| formula | case | functional | on-site IFC along the stiffest principal axis (rest of the lattice fixed) [eV/Å²] | intermediate principal value of the onsite force-constant tensor Φii (all other atoms clamped) [eV/Å²] | minimum principal value of the onsite force-constant tensor Φii (all other atoms clamped) [eV/Å²] |
|---|---|---|---|---|---|
| 4H-CSi | N_i-As_Si associate, 4H polytype, charge +1, C1 symmetry, atom: the defect's N, with 1 C and 2 Si as neighbours | r2SCAN | 55.1 | 42.0 | 6.37 |